formula; space group; case; theory; remark; result
TiCoSi; P-62m; point defect Au_Si (next to 6 Co and 3 Ti), 16.7% Au substitution; HSE06 hybrid DFT; doubtful: the average over energy may be far from the value at the Fermi level itself, and can even change the other way; D(E) averaged from about 0.4 eV below to about 0.4 eV above EF 0.387 states/eV per atom
ZrNbSb; Pnma; neutral point defect V_Sb, simulation box of 24 atoms; DFT (PBEsol); -; D(E) averaged from about 0.4 eV below to about 0.4 eV above EF 0.612 states/eV per atom
NbMo3S3Se5; Cm; point defect N_S (next to 2 Mo and 1 Nb), 1 out of 6; DFT-LDA; doubtful: the average over energy may be far from the value at the Fermi level itself, and can even change the other way; D(E) averaged from about 0.4 eV below to about 0.4 eV above EF 0.344 states/eV per atom
MgLaPt; P31m; neutral Mg vacancy, 27-atom cell; r2SCAN meta-GGA; -; D(E) averaged from about 0.4 eV below to about 0.4 eV above EF 0.696 states/eV per atom
Ti3Mn8Ga; P3m1; substitutional vanadium on the titanium site (next to 1 Ga, 12 Mn and 3 Ti), 1 out of 9; HSE06 hybrid DFT; doubtful: the cells may differ in a second way, such as a distortion that only some of them made, so their differences needn't come from the stated change; D(E) averaged from about 0.4 eV below to about 0.4 eV above EF 0.531 states/eV per atom
Zr3O; P6322; point defect Co_Zr, 1 out of 18; HSE06 hybrid DFT; -; "D(E) averaged from about 0.4 eV below to about 0.4 eV above EF 0.451 states/eV per atom; spin polarization ratio near the Fermi energy 0.78 %; total magnetization of the cell 1.226 μ_B; largest on-site spin moment 1.966 μ_B"
SrHfCu4Al2; P-6m2; point defect Co_Cu (7-fold site), 1 out of 16; r2SCAN meta-GGA; -; D(E) averaged from about 0.4 eV below to about 0.4 eV above EF 0.508 states/eV per atom
Ti3Cu6Al; Amm2; point defect Co_Cu (site 6 of 6), 16.7% Co substitution; DFT (PBEsol); -; "D(E) averaged from about 0.4 eV below to about 0.4 eV above EF 0.705 states/eV per atom; total magnetization of the cell 0.000 μ_B; largest on-site spin moment 0.000 μ_B"
Ru2Si; Pnma; -; DFT-LDA; -; D(E) averaged from about 0.4 eV below to about 0.4 eV above EF 0.800 states/eV per atom
Hf3Zr3CN5; Pmm2; neutral point defect V_Hf (site 2 of 3), simulation box of 24 atoms; DFT (PBEsol); -; D(E) averaged from about 0.4 eV below to about 0.4 eV above EF 0.251 states/eV per atom
ScPd9Ag2; P4/mmm; neutral Sc-on-Pd antisite (site 3 of 4), 24-atom cell; DFT (PBEsol); -; D(E) averaged from about 0.4 eV below to about 0.4 eV above EF 0.704 states/eV per atom
trichromium silicide; Pm-3n; point defect Pd_Si, 1 out of 8; rVV10; -; D(E) averaged from about 0.4 eV below to about 0.4 eV above EF 0.728 states/eV per atom
Mg7Au2In; I4/mmm; -; HSE06 hybrid DFT; -; D(E) averaged from about 0.4 eV below to about 0.4 eV above EF 0.337 states/eV per atom
Y4Bi3; I-43d; Sn substituting for Bi, 1 in 12; HSE03; -; D(E) averaged from about 0.4 eV below to about 0.4 eV above EF 0.881 states/eV per atom
HfZr2TaS8; C2/m; -; r2SCAN+D3(BJ); -; D(E) averaged from about 0.4 eV below to about 0.4 eV above EF 0.286 states/eV per atom
Ca3PdAg2; P4/mmm; neutral Ca vacancy (14-fold site), 24-atom cell; HSE06 hybrid DFT; doubtful; D(E) averaged from about 0.4 eV below to about 0.4 eV above EF 0.412 states/eV per atom
Ni3CuAl4; Pmmm; -; optPBE-vdW; -; D(E) averaged from about 0.4 eV below to about 0.4 eV above EF 0.341 states/eV per atom
TiV3C2P2; P3m1; point defect Se_P (next to 3 Ti and 3 V), 1 out of 8; rev-vdW-DF2; -; D(E) averaged from about 0.4 eV below to about 0.4 eV above EF 0.433 states/eV per atom
Mg3TiCo3Rh; I212121; -; DFT (PBEsol); -; "D(E) averaged from about 0.4 eV below to about 0.4 eV above EF 0.989 states/eV per atom; formation energy referenced to the P4/mmm phases of Mg3TiRh4 and Mg3TiCo4 5.638 meV per atom"
beta-Mn-type Mo3Al2C; -; -; HISS; -; D(E) averaged from about 0.4 eV below to about 0.4 eV above EF 0.448 states/eV per atom
La2Y2Sn2O; I4/mmm; neutral point defect V_O, simulation box of 35 atoms; DFT (PBEsol); -; D(E) averaged from about 0.4 eV below to about 0.4 eV above EF 0.872 states/eV per atom
YCoRuGe2; I-4m2; As substituting for Ge, 25% As; DFT-LDA; -; D(E) averaged from about 0.4 eV below to about 0.4 eV above EF 0.468 states/eV per atom
YbSi3; I4/mmm; -; r2SCAN+D3(BJ); -; D(E) averaged from about 0.4 eV below to about 0.4 eV above EF 0.728 states/eV per atom
dihafnium sulfide; P63/mmc; point defect Sr_Hf, 1 out of 16; DFT (PBEsol); -; D(E) averaged from about 0.4 eV below to about 0.4 eV above EF 0.454 states/eV per atom
IrPd3As8; R-3; point defect Sb_As (next to 1 As and 3 Pd), 1 out of 16; HSE06 hybrid DFT; -; D(E) averaged from about 0.4 eV below to about 0.4 eV above EF 0.259 states/eV per atom
Ta2N; P-31m; -; WC; -; D(E) averaged from about 0.4 eV below to about 0.4 eV above EF 0.381 states/eV per atom
NaSr2Ta3O9; P-3m1; neutral point defect V_O (5-fold site), simulation box of 30 atoms; r2SCAN meta-GGA; -; D(E) averaged from about 0.4 eV below to about 0.4 eV above EF 0.268 states/eV per atom
Ge3SiC4; Pm; point defect Ga_Si, 1 out of 4; r2SCAN meta-GGA; -; D(E) averaged from about 0.4 eV below to about 0.4 eV above EF 0.234 states/eV per atom
Sr3Ca5; Cmmm; point defect La_Ca (site 2 of 3), 1 out of 20; optB88-vdW; -; D(E) averaged from about 0.4 eV below to about 0.4 eV above EF 1.369 states/eV per atom
Mg4Ag3In; P4/mmm; point defect Tl_In, 1 out of 4; r2SCAN+SOC; -; D(E) averaged from about 0.4 eV below to about 0.4 eV above EF 0.257 states/eV per atom
PtNi7Ge8; Cm; point defect Ag_Ni (site 4 of 5), 1 out of 14; OFR2; -; D(E) averaged from about 0.4 eV below to about 0.4 eV above EF 0.346 states/eV per atom
MnPd4Cu3Ni; Fmm2; -; HSE06 hybrid DFT; -; "D(E) averaged from about 0.4 eV below to about 0.4 eV above EF 0.247 states/eV per atom; spin polarization ratio near the Fermi energy -11.55 %; largest on-site spin moment 4.227 μ_B"